According to r²SCAN, Nd4Rh2Hg5 [No. 10] (remark: 4f moments left out) has a net moment of 0.00 μB/atom. According to r²SCAN, Ag2In2Te3Se [C2] has a volume of 32.5 Å³/atom. At the Boltzmann equation in the hybrid HSE06 level, Rb3Au3Sb2 [No. 166] shows a mean width of the phonons, as a share of their frequency, at 300 K by the Boltzmann equation in HSE06 of 22.85 %. At the r²SCAN level, Ta2NiAs [P21/m] shows a net moment of 0.00 μB/atom.